Na3Cl2I [P-3m1], (10-10) surface, 11.0 Å film
functional: PBEsol
electron affinity χ: 2.6 eV

α-lithium aluminate(11-20) slab [R-3m, No. 166], 7.1 Å film
functional: PBEsol
electron affinity χ: 2.5 eV

zinc-blende AlAs [F-43m], (110) surface, 16.2 Å film
functional: HSE06@PBE
electron affinity χ: 4.1 eV
expt.: AlAs (F-43m): electron affinity 3.5 eV (300 K)

wurtzite beryllium oxide(11-20) slab, 10.8 Å film
functional: PBE0@PBE
electron affinity χ: 0.7 eV
expt.: BeO (P63mc): electron affinity 1.5 eV

In3P2Sb(100) slab [I-4m2, No. 119], 8.6 Å film
functional: LDA
electron affinity χ: 4.3 eV

W3MoS6Se2 [Cm], sheet, 2 layers
functional: LDA
remark: doubtful
electron affinity χ: 4.6 eV

TiSiO4 [Cmmm], (100) surface, 9.5 Å film
functional: PBE
electron affinity χ: 6.8 eV

ZrSSe [P-3m1, No. 164], 2D sheet, 2 layers
functional: PBE
electron affinity χ: 5.7 eV

zircon-type LuVO4 [I41/amd], (110) surface, 10.0 Å film
functional: r2SCAN
electron affinity χ: 4.9 eV

potassium sulfide(111) slab [Fm-3m, No. 225], 12.9 Å film
functional: LDA
electron affinity χ: 0.7 eV

ordered AlP0.4As0.6(100) slab [Imm2, No. 44], 4.0 Å film
functional: PBE+D4
electron affinity χ: 3.9 eV

Sc2AlN3(010) slab [C2/c, No. 15], 13.9 Å film
functional: PBEsol
electron affinity χ: 3.6 eV

HfSSe, sheet
functional: HSE06
remark: doubtful
electron affinity χ: 4.8 eV

β-NbNO(001) slab, 10.2 Å film
functional: PBE
electron affinity χ: 5.2 eV

Al2AsBi(11-20) slab [R3m, No. 160], 8.4 Å film
functional: revPBE
electron affinity χ: 3.9 eV

BiSbSeTe2, 2D sheet
functional: PBEsol
electron affinity χ: 4.5 eV

o-hafnium oxide(100) slab [Pca21, No. 29], 10.5 Å film
functional: HSE06@PBE
electron affinity χ: 2.3 eV
expt.: HfO2 (phase not stated): electron affinity 2.5 eV

ordered Hg0.5Zn0.5S(11-20) slab [R3m, No. 160], 5.9 Å film
functional: HSE06@PBE
electron affinity χ: 4.0 eV

Mo2TeS3, sheet
functional: HSE06@PBE
electron affinity χ: 3.4 eV

ordered MoSe0.5Te1.5 [Pmn21, No. 31], 2D sheet, 2 layers
functional: r2SCAN+rVV10
remark: doubtful
electron affinity χ: 3.8 eV

cesium strontium bromide(001) slab [Pnma, No. 62], 16.2 Å film
functional: WC
electron affinity χ: 1.8 eV

ordered SnSTe0.25Se0.75, 2D sheet
functional: PBEsol
remark: doubtful
electron affinity χ: 5.5 eV

ordered SrHf0.5Ti0.5O3(100) slab [I4/m, No. 87], 11.2 Å film
functional: PBE
electron affinity χ: 2.9 eV

Rb2PtC2(11-20) slab [P-3m1, No. 164], 5.5 Å film
functional: PBE
electron affinity χ: 0.7 eV